## Ag$_{2}$CoSiTe$_{4}$ [I-42m, No. 121], (001) in-plane biaxial strain of +0.8%
PBEsol results
net magnetization: 0.2 μB/atom

## TiVS$_{3}$Se [Pm, No. 6]
LDA results
net magnetization: 0.1 μB/atom

## ZrTiVSe$_{6}$ [Cm, No. 8]
HSE06+D3(BJ) results
net magnetization: 0.2 μB/atom

## La2NiO4 [I4/mmm], +3% uniaxial strain along [001]
LDA+U results
remark: not the ground state
net magnetization: 0.3 μB/atom